Calculated properties

NaIn₂ [P6₃/mmc] was studied in r²SCAN (remark: without LO-TO splitting), where its highest zone-center phonon frequency equals 159 cm-1. ZrC [Fm-3m] (same cell size and shape as TiC) was studied in WC, where its density of states within about 0.2 eV of the Fermi level equals 0.124 states/eV per atom. Within GGA-PBEsol, B19 WIr [Pmma] ((001) in-plane biaxial strain of +1.5%) is found to have a density of states within about 0.2 eV of the Fermi level of 0.606 states/eV per atom, a mean Fermi velocity of 5.850 10⁵ m/s, a Drude plasma energy (mean over directions) of 6.513 eV, a resistivity times mean free path, ρλ (mean over directions) of 7.678 10⁻¹⁶ Ω m², an energy relative to the unstrained cell of 15.18 meV/atom and a mean in-plane stress, positive in tension of 10.78 GPa. Within GGA-PBEsol, LiF [Fm-3m] (+1% biaxial strain in the (111) plane) is found to have a lattice constant a of 4.024 Å, a density of 2.644 g/cm³, a mean distance to the nearest neighbour of 2.012 Å, a shortest distance from F to its first shell of neighbours of 2.012 Å, a longest distance from F to its first shell of neighbours of 2.012 Å and a strain normal to the (111) plane of -0.426 %. Experimentally, unstrained LiF (Fm-3m) has a = 4.017 Å. Experimentally, unstrained LiF (cubic, Fm-3m) has a density of 2.64 g/cm³ (298 K).